First-principles data

Ti₂Ag₃ in I4/mmm, tetragonal / HSE / calculated Eg: 0.00 eV
V in Im-3m, +1% biaxial strain in the (111) plane / HSE / calculated Eg: 0.00 eV [expt.: unstrained V (Im-3m): band gap = 0 eV (a metal, no gap)]
HgCd₃Se₂Te₂ in R3m, rhombohedral, (10-10) in-plane biaxial strain of -2% / r²SCANh / calculated Eg: 0.68 eV
CsGeO₆Cl in P312, trigonal / HSE / calculated Eg: 4.20 eV
C6H6S6 in P21/c, at 3 GPa / rVV10 / calculated Eg: 2.03 eV
Bi2O2Se in I4/mmm / HSE / calculated Eg: 1.13 eV
AgSnBi₂Te₄ in P2/m, monoclinic, pressurized to 8 GPa / HSE / calculated Eg: 0.00 eV
Hf₄TiS₅Se₅ in P3m1, trigonal, (0001) in-plane biaxial strain of -1% / r²SCAN+D3(BJ) (remark: doubtful: the gap is so narrow that the bands may be crossed or inverted) / calculated Eg: 0.07 eV
TiMo₂TaS₈ in P-6m2, hexagonal, +1.6% strain applied along the [1-100] axis / rev-vdW-DF2 / calculated Eg: 0.00 eV
Mn3Pd5 in P4/mmm, spins alternating (110) planes / BEEF-vdW / calculated Eg: 0.00 eV
HgZnSSe in R3m / HSE / calculated Eg: 0.73 eV
C₁₆H₄Br₄N₄ in P-1, triclinic, (100) in-plane biaxial strain of +3.6% / vdW-DF2 / calculated Eg: 1.67 eV